Computed values

Within r2SCAN+rVV10, a wurtzite Al0.75Y0.25N(0001) film sandwiched between two W(110) electrodes under short-circuit boundary conditions (8 cation planes thick, ordered alloy with zigzag chains of the rarer cation, bcc W strained to fit the film, single domain, at the interface that the polarization points toward) (remark: not checked against measurements; the electrode is strained by up to 5.4%; an interface reacted; the film reconstructed here) is found to have an areal number density of film Y to electrode W contacts of 13.4 per nm², a d_min(Y_film–W_electrode) of 2.90 Å and a mean contact distance between the film's yttrium and the electrode's tungsten atoms of 3.50 Å.